Calculated properties

compound, system, method, remark, result
"diamond(100)-(2×1), with one H on each dimer atom, after adsorbing 15.8 O per nm²", "reaction H2O(g) → O(surface) + H2(g), 1.01 nm² surface cell", r2SCAN+rVV10, this method missed its lab check on metals, average ΔE of reaction over the coverage range from zero to the present coverage 0.78 eV
"Mo(100) surface carrying 1.3 adsorbed bromine atoms per nm², with no termination before adsorption", "reaction Br(g) → Br(surface), 0.79 nm² surface cell", rev-vdW-DF2//r2SCAN+rVV10, "r2SCAN+rVV10 missed its lab check; a rebuilt layer, which a real surface needn't reach; r2SCAN+rVV10's magnetism here may be an artefact", average ΔE of reaction over the coverage range from zero to the present coverage -4.21 eV
"Rh(111) surface carrying 1.3 adsorbed fluorine atoms per nm², with no termination before adsorption", "reaction 1/2 F2(g) → F(surface), 0.75 nm² surface cell", r2SCAN+rVV10, this method missed its lab check; its electronic state is in doubt; r2SCAN+rVV10's magnetism here may be an artefact, average ΔE of reaction over the coverage range from zero to the present coverage -2.86 eV
"Si(111), with one OH on each top Si atom, after replacing 7.8 OH per nm² by Cl", "reaction OH(surface) + 1/2 Cl2(g) → Cl(surface) + 1/2 O2(g) + 1/2 H2(g), 1.15 nm² cell", RPBE//r2SCAN+rVV10, r2SCAN+rVV10 missed its lab check on metals, average ΔE of reaction over the coverage range from zero to the present coverage 1.37 eV
"initially bare Nb(110), after adsorbing 3.3 Br per nm²", "reaction Br(g) → Br(surface), 0.92 nm² cell", rev-vdW-DF2//r2SCAN+rVV10, r2SCAN+rVV10 missed its lab check, average ΔE of reaction over the coverage range from zero to the present coverage -4.46 eV
"initially unmodified, bare monoclinic WO₃(001) in which 0.9 O per square nanometre have each given way to 2 Br", "reaction O(surface) + 2 HBr(g) → 2 Br(surface) + H2O(g), 1.08 nm² surface cell", HSE06//r2SCAN+rVV10, not checked against measurements, average ΔE of reaction over the coverage range from zero to the present coverage 0.04 eV
surface formed by adsorbing HBr on bare rutile SnO₂(110) at an areal density of 7.0 nm⁻², "reaction HBr(g) → HBr(surface, split or whole), 1.29 nm² surface cell", RPBE//r2SCAN+rVV10, "not checked against measurements; a rebuilt layer, which a real surface needn't reach; sensitive to the slab's thickness", average ΔE of reaction over the coverage range from zero to the present coverage -0.75 eV; average reaction energy from 4.7 per nm² to this coverage 0.07 eV
"Ag(111) surface carrying 10.4 adsorbed hydrogen atoms per nm², with no termination before adsorption", "reaction H(g) → H(surface), 0.86 nm² surface cell", rev-vdW-DF2//r2SCAN+rVV10, r2SCAN+rVV10 missed its lab check, average ΔE of reaction over the coverage range from zero to the present coverage -2.24 eV
"initially bare cubic TaN(100), after adsorbing 10.4 F per nm²", "reaction F(g) → F(surface), 0.77 nm² cell", r2SCAN+rVV10, not checked against measurements; r2SCAN+rVV10's magnetism here may be an artefact; the starting surface has a lower form, average ΔE of reaction over the coverage range from zero to the present coverage -5.57 eV
"Cl-substituted H/4H-SiC(000-1) (one H atop each outermost C, 12.2 H per nm² replaced)", "reaction H(surface) + 1/2 Cl2(g) → Cl(surface) + 1/2 H2(g), 0.98 nm² surface cell", HSE06//r2SCAN+rVV10, "r2SCAN+rVV10 missed its lab check on metals; a rebuilt layer, which a real surface needn't reach; on the hexagonally stacked one of this polytype's two terraces", average ΔE of reaction over the coverage range from zero to the present coverage 0.05 eV
initially clean Ge(100)-p(2×2) with buckled dimers after adsorption of 9.4 Cl atoms per nm², "reaction 1/2 Cl2(g) → Cl(surface), 1.28 nm² surface cell", r2SCAN+rVV10, "this method missed its lab check on metals; a rebuilt layer, which a real surface needn't reach", average ΔE of reaction over the coverage range from zero to the present coverage -1.92 eV; average reaction energy from 7.8 per nm² to this coverage -1.60 eV
"initially bare Ir(100), after adsorbing 10.2 F per nm²", "reaction 1/2 F2(g) → F(surface), 1.18 nm² cell", RPBE//r2SCAN+rVV10, r2SCAN+rVV10 missed its lab check, average ΔE of reaction over the coverage range from zero to the present coverage -2.18 eV; average reaction energy from 6.8 per nm² to this coverage -1.91 eV